Al1 Rh1 (Pm-3m, No. 221), randomly distributed substitutional Al on Rh sites, 6.1 defects per 100 lattice sites, i.e. 12% of the Rh sublattice; PBEsol; root mean square deviation (RMSD) of atomic positions from the lattice sites: 0.07 angstrom; largest principal strain against the perfect crystal at equal volume (in any cell, uncertain by up to 2 points): 0.4 %
SiH2Cl* → SiH2* + Cl* on the Si-terminated NiSi2(111) surface; optB88-vdW//rev-vdW-DF2 (remark: the same calculation in rev-vdW-DF2 missed its lab check); intrinsic activation energy of the surface step, from the adsorbed reactant: 0.71 eV
fluorinated ZnO(10-10) in the wurtzite structure, 11.9×10¹⁴ F/cm², ligand transfer F* + Hacac → acac* + HF, which hands acac to a top Zn atom (originally bonded to 4 F and 1 O), periodic surface cell, 1.34 nm² in area; transition-state theory on HSE06-D3(BJ)//r²SCAN+rVV10 (remark: r2SCAN+rVV10 missed its lab check on barriers; a higher saddle may lie on the way; the products lie above the transition state; the surface is metastable, as it has a lower form); log10 of the rate constant (s⁻¹) from the adsorbed state at 150 °C: 5.9; log10 of the rate constant (s⁻¹) from the adsorbed state at 250 °C: 7.1; log10 of the rate constant (s⁻¹) from the adsorbed state at 350 °C: 7.9
hydroxyl-terminated α-Al2O3(0001) (15.3 μ-OH/nm²), band of the O-H stretch of hydrogen-bonded OH bonded to two Al and Hf (one mode per cell) at the reacting site after the step O-H* + Hf(OMe)4 → O-Hf(OMe)3* + MeOH, computational cell 1.4 nm² in area; r²SCAN+rVV10 (remark: not checked against measurements; the product may have lower forms); integrated IR absorption intensity per cell, polarised along the surface normal: 1.8 km/mol
amorphous In-Ga-Zn-O (In:Ga:Zn = 1:1:2), O atom (bonded to 1 Ga and 3 Zn; 3.23 Å from the defect) at interstitial H (charge +1; as a hydroxyl; nearest metals Zn at 2.5 Å, Zn at 2.6 Å, In at 2.8 Å, Zn at 2.8 Å and Zn at 2.9 Å); r2SCAN (remark: such values missed their lab check; a learned potential made the glass); ¹⁷O quadrupole coupling constant (C_Q): 3.47 MHz; ηQ: 0.78
freestanding (110)-oriented tetragonal Hf0.5Zr0.5O2 (P42/nmc) thin film with a thickness of 4 cation layers, 3.6 x 3.6 x 5.2 Å reference cell for hkl, interleaved Hf and Zr planes, top and bottom surfaces each with 2 H2O adsorbed per 26 Å² cell; HSE06 on r²SCAN+rVV10 geometries (remark: not checked against measurements; sensitive to the arrangement of H; the k-mesh can miss a band edge); IP (average of both sides): 6.63 eV; electron affinity averaged over both surfaces: 0.75 eV; computed bandgap (counting any surface states): 5.89 eV
gaseous [MoOF4]2; PBE0-D3(BJ); dipole moment μ: 0.00 D; ε_HOMO: -11.93 eV; computed HOMO-LUMO separation: 6.83 eV; ZPVE: 71.9 kJ mol⁻¹; S⦵(298 K): 500 J/(mol K); harmonic vibrational frequency of the most intense IR band: 753 1/cm
an isolated pair of neutral Ne and Mg atoms, lowest electronic state found, relative to the separate atoms; scalar-relativistic ωB97M-V (remark: not checked against measurements); interaction energy at a separation of 0.1 Å: 9083.4 eV; interaction energy at a separation of 0.125 Å: 6379.9 eV; interaction energy at a separation of 0.15 Å: 4720.1 eV; interaction energy at a separation of 0.2 Å: 2852.3 eV; interaction energy at a separation of 0.25 Å: 1841.3 eV; interaction energy at a separation of 0.3 Å: 1226.8 eV
gas-phase reaction SiI3OCH(CH3)2 → CH3CHCH2 + SiI3OH; RPBE//PBE0-D3(BJ) (remark: the same calculation in ωB97M-V missed its lab check on main-group barriers); activation enthalpy at 298 K (one step): 178.5 kJ mol⁻¹
cubic CaF2, hydrogen interstitial, lowest-energy configuration for each charge state; HSE06 (remark: not checked against measurements); (-1/+1) transition level above the valence band: 6.03 eV; pressure derivative of the (+1/-1) level position above the valence-band maximum: 5 meV/GPa; pressure coefficient of the (+1/-1) transition level relative to the conduction band, as depth below the CBM: 71 meV/GPa
bare TiN(100) surface, reaction [C4H9S]* + W(CO)6 → [C4H9S]W(CO)5* + CO at a full inhibitor layer of butanethiol (bound by BuSH → C4H9S* + ½ H2; 5.6 per nm²), less one molecule per cell,, 1.78 nm² of surface per supercell; rev-vdW-DF2//r²SCAN+rVV10 (remark: not checked against measurements; other bonds change too; the reference layer relaxed to a lower form; the separated products may be too high); ΔE, separated reactants → separated products: 2.10 eV
beta-Si3N4, phosphorus–oxygen defect pair (P_{Si}–O_{N}), charge -1, spin 1/2, on the N site with 3 Si at a mean 1.73 Å, about C1 symmetry, nucleus: N with 3 Si at 1.72 to 1.74 Å, 3.03 Å from the atom with the most spin; HSE06 (remark: this charge is never the stable one); Np↑ − Np↓ in the atom's PAW sphere: 0.020 electrons
gas-phase ion-pair formation e⁻ + TeH(tBu) → TeH⁻ + tBu⁺ + e⁻; B2GP-PLYP-D3(BJ)//ωB97X-D3(BJ) (remark: not checked against measurements); thermodynamic threshold (T = 0 K): 6.76 eV
the reaction SiH2* → SiH* + H* on Ir(211); harmonic transition-state theory on optB88-vdW//rev-vdW-DF2 (remark: the same calculation in rev-vdW-DF2 missed its lab check on barriers; the saddle is mainly another motion than the bond's breaking); log10 k_fwd (s⁻¹) at 200 °C: 11.6; log10 k_fwd (s⁻¹) at 300 °C: 11.8; log10 k_fwd (s⁻¹) at 400 °C: 11.9; common logarithm of the rate constant of the back reaction in s⁻¹ per site, at 300 °C and unit coverages: -1.5
zinc-blende-type GaN alloyed with La at a cation fraction of 16.7%, relaxed lattice parameters and positions (zero stress), one Ga40La8N48 SQS, no configurational averaging; r2SCAN (remark: not checked against measurements); a lattice parameter: 4.672 angstrom
the reaction MoO2(NH2)Br* → MoO2Br* + NH2* on Mo/N-terminated β-Mo2N(001); r²SCAN+rVV10//rev-vdW-DF2 (remark: the same calculation in rev-vdW-DF2 missed its lab check); intrinsic activation energy of the surface step, from the adsorbed reactant: 0.94 eV
bare C54-TiSi2(001), surface Ti atom (bonded to H and 7 Si, and to C of the adsorbate; level with the adsorbate-free surface's top heavy atom) beside intact adsorbed SiMe3(NHSiMe3), coverage 0.64 per nm²; r²SCAN+rVV10 (remark: the thin slab distorts; the surface is metastable, as it has a lower form; a bond of the surface opens); bond length d(Ti-H): 2.20 angstrom; shortest Ti–Si bond: 2.56 angstrom; maximum Ti–Si bond length: 2.86 angstrom; titanium–carbon bond distance to the adsorbate: 2.59 angstrom
6-cation-layer rutile (P42/mnm) SnO2(100) slab in vacuum, zero adsorbate coverage; r²SCAN+rVV10 (remark: not checked against measurements); layer-resolved ECoN averaged over both slab faces, cation layer 1 from the surface: 4.9; layer-resolved ECoN averaged over both slab faces, cation layer 2 from the surface: 6.0; layer-resolved ECoN averaged over both slab faces, cation layer 3 from the surface: 6.0
OH-terminated amorphous HfO2 (6.7 OH nm⁻²), reaction MeSO3H → O3SMe* + H* (by O-H scission; MeSO3H = methanesulfonic acid), surface cell area 1.19 nm², p = 10 Pa; transition-state theory on rev-vdW-DF2//r²SCAN+rVV10 (remark: this method missed its lab check on sticking probabilities; no saddle was found; one patch of a glass that a learned potential made; the product can fall back, so it assumes a further step that takes 1 s); log10(r_net / s⁻¹) per site at 150 °C, competing reactions neglected: 4.4; log10(r_net / s⁻¹) per site at 250 °C, competing reactions neglected: 2.9; log10(r_net / s⁻¹) per site at 350 °C, competing reactions neglected: 0.2; log10(r_net / s⁻¹) per site at 450 °C, competing reactions neglected: -1.8
bare WC(0001), ending in W, reaction Ru(EtCp)2 → C14H17Ru* + H* (by C-H scission; Ru(EtCp)2 = bis(ethylcyclopentadienyl)ruthenium), 0.88 nm² of surface per supercell; r²SCAN+rVV10 (remark: this method missed its lab check on barriers; crowded by its periodic images; the adsorbed molecule has a nearly broken bond); activation barrier from the adsorbed state: 0.57 eV
Ga1 In1 O4 Zn1 (R3m, No. 160), tantalum at the indium position, ordered approximant, 1e20 defects/cc, each with charge +2, excl. free-carrier scattering, directional avg.; HSE06 (partly with r²SCAN force constants) + T-matrix and Boltzmann transport (remark: the same calculation in r2SCAN missed its lab check on dopants that give free carriers; the defect's scattering is probably a little low; the real, disordered material conducts heat much less well); lattice thermal conductivity at 300 K with defect scattering from force-constant changes only: 21.5 W/(m K)
C14 Laves phase ZrRe2, relaxed using the r2SCAN functional; HSE06 + Boltzmann transport with a constant relaxation time (remark: the same calculation in r2SCAN missed its lab check on Hall coefficients for a constant mean free path); ordinary Hall coefficient for B ∥ a and ωcτ ≪ 1 at 295 K (RH < 0 for electrons): -0.929 ×10⁻¹⁰ m³/C; ordinary Hall resistivity per unit field ρH/B at 295 K for weak B along c (negative for electron-like conduction): 4.66 ×10⁻¹⁰ m³/C; ordinary Hall effect (OHE) coefficient averaged over orientations at 295 K (weak field, negative for electrons): 0.935 ×10⁻¹⁰ m³/C
CH3C(CH3)O_ads on molybdenum (110); RPBE//rev-vdW-DF2 (remark: the same calculation in rev-vdW-DF2 missed its lab check); energy of adsorption (negative = exothermic): -0.70 eV; formation energy w.r.t. CH4(g) + H2O(g) + H2(g): 2.48 eV
bare RuAl(110), C atom (in CH3; bonded to 3 H, and to 2 Ru and Al of the surface) of reacted ZnMe2 (split into CH3Zn (on Ru) and CH3 (on Al and Ru)), coverage 1.00 per nm²; RPBE ΔSCF on r²SCAN+rVV10 geometries (remark: not checked against measurements; other products may be lower); core-level C 1s binding-energy shift (relative to C bonded to 3 H and Zn in gaseous ZnMe2, after adding the adsorbate-free surface's work function): -0.87 eV